First-principles data

O4 Sr1 Te1 in C2/c, monoclinic by PBEsol => lowest ω_opt(Γ) (< 0 if imaginary) 70.09 cm-1, mean clamped-ion dielectric constant 3.859, isotropically averaged refractive index n(λ → ∞) 1.964
Ni1 Rh2 in Pmmn, orthorhombic by PBEsol => lowest ω_opt(Γ) (< 0 if imaginary) 104.0 cm-1